Computed values

germanium (100) surface (2×1) whose dimers each carry one hydrogen atom and one OH group, with all the groups on the same side of the row, Mo atom (bonded to 2 O and 2 Cl, and to O of the surface) of intact adsorbed MoO2Cl2, coverage 0.78 per nm²
functional: r2SCAN ΔSCF on r2SCAN+rVV10 geometries
remark: not checked against measurements; less sure, as electrons probably drifted into a level that the hole pulls down; less sure for a transition metal in a compound
core-level Mo 3d5/2 binding-energy shift (relative to Mo bonded to 2 O and 2 Cl in gaseous MoO2Cl2): -3.42 eV
final-state (screening) part of the Mo 3d5/2 shift (relative to Mo bonded to 2 O and 2 Cl in gaseous MoO2Cl2): -3.10 eV

bare InP(110), Mo atom (bonded to 2 O and 2 Cl, and to P of the surface) of intact adsorbed MoO2Cl2, coverage 0.68 per nm²
functional: r2SCAN ΔSCF on r2SCAN+rVV10 geometries
remark: not checked against measurements; less sure, as electrons probably drifted into a level that the hole pulls down; less sure for a transition metal in a compound
core-level Mo 3d5/2 binding-energy shift (relative to Mo bonded to 2 O and 2 Cl in gaseous MoO2Cl2): -3.30 eV
final-state (screening) part of the Mo 3d5/2 shift (relative to Mo bonded to 2 O and 2 Cl in gaseous MoO2Cl2): -3.19 eV